Calculated properties

LAK on r²SCAN geometries predicts that an In atom (bonded to 4 O and 1 H; to 5 O without the defect; 2.27 Å from the defect) at an O vacancy holding two H (charge +2; as one H on metal and a hydroxyl; the missing O was bonded to 2 In, 1 Ga and 1 Zn; nearest metals Ga at 1.9 Å, Zn at 2.1 Å, In at 2.3 Å, In at 2.5 Å and Zn at 3.3 Å) in a-InGaZnO4 (cooling rate 3 K/ps) (remark: such values missed their lab check, which had only other elements; a learned potential made the glass) has a C_Q(¹¹⁵In) of 317 MHz.